Simulation summary

Ti$_{10}$SmCa$_8$NaSi$_{10}$O$_{50}$ (P1, No. 1) / r2SCAN / incompressibility 133 GPa
Cd$_3$Te$_2$S (Imm2, No. 44) / r2SCAN+rVV10 / incompressibility 48 GPa